Calculated properties

Task: estimate the HSE06@PBE result for SnGeO4 (space group Cmmm) (+1.8% shear strain between [001] and [010]).
Answer: computed smallest direct gap 2.760 eV

Q: What does PBEsol give for W₂MoO₉ (space group Cmmm, #65) (+1.6% equibiaxial strain in (001), other strain components zero)?
A: The mean distance to the nearest neighbour is 1.913 Å, the shortest distance from Mo to its first shell of neighbours is 1.901 Å and the longest distance from Mo to its first shell of neighbours is 1.922 Å.

Q: What does PBE give for ZrTiC₂ (space group C2/m, #12)?
A: The density of states within about 0.2 eV of the Fermi level is 0.151 states/eV per atom.

Task: estimate the MACE-MPA-0 (machine-learned potential) result for GaAlPSb (space group Pmm2, #25) (remark: without LO-TO splitting).
Answer: highest zone-center phonon 381 cm⁻¹

Task: estimate the PBEsol result for cubic PbZrO₃.
Answer: lattice constant a 4.143 Å, density 8.089 g/cm³, mean distance to the nearest neighbour 2.243 Å, shortest distance from Zr to its first shell of neighbours 2.071 Å and longest distance from Zr to its first shell of neighbours 2.071 Å
Experimentally, it has a = 4.16 Å (cubic perovskite, paraelectric, 523 K) and a density of 7.9826 g/cm³ (cubic perovskite, 520 K, X-ray density from lattice constant).

Task: estimate the PBEsol result for In₅Sb₄As (space group R3m, #160) (uniaxial strain ∥ [0001]: -3%).
Answer: density of states within about 0.2 eV of the Fermi level 0.040 states/eV per atom, energy relative to the unstrained cell 6.561 meV/atom and uniaxial stress, positive in tension -2.061 GPa

Task: estimate the LDA result for Mg₂Co₃Ni₃C₂ (space group P-4m2, #115) (+1.5% biaxial strain parallel to (001)).
Answer: density of states within about 0.2 eV of the Fermi level 0.606 states/eV per atom, energy relative to the unstrained cell 6.610 meV/atom and mean in-plane stress, positive in tension 6.654 GPa

Q: What does PBE give for Lu₂PdGa₈ (space group P4/mmm, #123)?
A: The formation energy is -0.47 eV per atom.

Task: estimate the PBEsol result for In₂AlN₃ (space group Cm, #8) (fixed Ga₂AlN₃ cell).
Answer: mean distance to the nearest neighbour 1.866 Å and mean distance from the In site to its 4 nearest neighbours 2.002 Å

Q: What does rigid-ion Morse (force field) give for BaSrZr₂O₆ (space group P4/mmm, #123) (+3.6% equibiaxial strain in (001), other strain components zero)?
A: The energy relative to the unstrained cell is 47.22 meV/atom and the mean in-plane stress, positive in tension is 12.90 GPa.

Q: What does LDA give for hexagonal BN (+2% biaxial strain parallel to (0001)) (remark: doubtful)?
A: The hole mass (harmonic mean over directions) is 0.923 m_e.

Q: What does PW91 give for FeNbO₄ (space group Cmmm, #65) (spin-restricted)?
A: The computed band gap is 0.00 eV.
In the lab, FeNbO4 (phase not stated) shows an optical gap of 2.05 eV (indirect, photoelectrolysis quantum efficiency).